Simulation summary

## ordered Ge0.3Si0.7 (R3m)
r²SCAN results
frequency of the lowest Γ-point optical mode (negative values denote imaginary frequencies): 65.96 cm^-1